{"compound": "amorphous SiO2 film surface with an areal OH density of 4.1/nm²", "system": "reaction O-H* + Hf(NMe2)4 → O-Hf(NMe2)3* + HNMe2 (Hf(NMe2)4 = tetrakis(dimethylamido)hafnium) at a full inhibitor layer of bis(dimethylamino)dimethylsilane (bound by SiMe2(NMe2)2 + H* → SiC4H12N* + C2H7N; 2.1 per nm²), lateral cell area: 1.45 nm²", "method": "r²SCAN+rVV10", "remark": "not checked against measurements; one patch of a glass that a learned potential made; the slab has a lower form", "ETS relative to the separated reactants [eV]": -0.27, "reaction barrier from the adsorbed state [eV]": 0.45, "reaction energy to the adsorbed products, relative to the separated reactants [eV]": -1.28, "ΔE_rxn (separated reactants → separated products) [eV]": -0.76}